Compound, Symmetry, Case, Functional, Result, experiment
cubic NbO, Pm-3m, -, PBEsol, E_f -2.12 eV atom⁻¹, formation enthalpy -419.7 kJ/mol (298 K)
γ-LiFeO2, -, -, r2SCAN+U, max. atomic moment 3.96 Bohr magnetons; magnetization 0.00 T; min(E_non-FM) − EFM -176 meV per magnetic atom, "ordered moment 4.5 μB (tetragonal, for Fe, 77 K)"
MgTi2Sn, P42/mmc, -, r²SCAN, net magnetic moment μ 0.10 Bohr magnetons per atom, -
Na3TaS4, P-43n, -, r2SCAN+rVV10, E_f -1.27 eV atom⁻¹, -
rhombohedral Ba2Zn3Si2O9, R3, -, r²SCAN, mass per unit volume 4.90 g cm⁻³; energy relative to the most stable decomposition products 100 meV per atom; E_coh per atom 5.25 eV atom⁻¹, -
trigonal Ag2TcCl6, P-31m, -, r2SCAN+rVV10, E_f -0.89 eV atom⁻¹, -
cubic Ni9P8, Fm-3m, -, PBE, mean atomic volume 14.3 Å³ per atom, -
brownmillerite-type Sr2Fe2O5, Ima2, -, PBE, net magnetic moment μ 0.00 Bohr magnetons per atom, -
cubic K2LiRhF6, Fm-3m, -, r²SCAN, mass per unit volume 3.89 g cm⁻³; energy relative to the most stable decomposition products -39 meV per atom; E_coh per atom 4.08 eV atom⁻¹, -
rhombohedral SrLaMgOsO6, R3, -, r²SCAN, mass per unit volume 7.23 g cm⁻³; energy relative to the most stable decomposition products -18 meV per atom; E_coh per atom 5.96 eV atom⁻¹, -
monoclinic Mn2O3, C2/c, -, r2SCAN+U, min(E_non-FM) − EFM 4 meV per magnetic atom, -
NaTi2O4, Fd-3m, "double counting: fixed, kelvin: 600", "PBEsol+DMFT at 600 K with a fixed double counting, paramagnetic", DMFT-calculated electronic gap of the paramagnet 0.0 eV; mass enhancement m*/m from DFT+DMFT 1.4; coefficient of the T-linear electronic heat capacity per formula unit in DMFT 12.8 mJ/(mol K²); largest persistent on-site moment along one axis in the paramagnetic DMFT solution 0.2 Bohr magnetons; maximum instantaneous local moment along a single axis (DMFT) 1.28 Bohr magnetons, -